Simulation summary

Calculations on Ti on Hf's site next to Y on Hf's site in monoclinic HfO2 [P21/c] (charge 0, spin 1/2, about C1 symmetry, nucleus: O with 3 Hf at 2.04 to 2.15 Å, 2.69 Å from the atom with the most spin) with r2SCAN on HSE06 geometries (remark: a lower, rearranged state exists; in a test radical the isotropic part was over 25% off the all-electron value) yield an isotropic ¹⁷O hyperfine coupling a of -6.76 MHz and an axial ¹⁷O hyperfine coupling b (A∥ = a + 2b) of -7.36 MHz.

With r2SCAN on HSE06 geometries, we obtain for C incorporated on the O sublattice adjacent to Cl incorporated on the O sublattice in monoclinic zirconia (charge 0, spin 1/2, on the O site with 4 Zr at a mean 2.21 Å and the O site with 3 Zr at a mean 2.09 Å, about C1 symmetry, nucleus: O with 4 Zr at 2.14 to 2.36 Å, 2.76 Å from the atom with the most spin) (remark: this charge is never the stable one; in a test radical the isotropic part was over 25% off the all-electron value) an isotropic ¹⁷O hyperfine coupling a of -5.74 MHz and an axial ¹⁷O hyperfine coupling b (A∥ = a + 2b) of -2.85 MHz.

Calculations on Cl incorporated on the O sublattice adjacent to Si incorporated on the Al sublattice in corundum (alumina) (charge -1, spin 1/2, about C1 symmetry, nucleus: O with 4 Al at 1.87 to 1.98 Å, 2.72 Å from the atom with the most spin) with HSE06 yield an isotropic ¹⁷O hyperfine coupling a of -23.4 MHz, an axial ¹⁷O hyperfine coupling b (A∥ = a + 2b) of -2.97 MHz, a quadrupole coupling eQVzz/h of ¹⁷O of 2.59 MHz, a field-gradient asymmetry η of 0.49, a net spin on the atom (in its Voronoi cell) of 0.021 electrons and a net s spin on the atom (in its PAW sphere) of 0.003 electrons.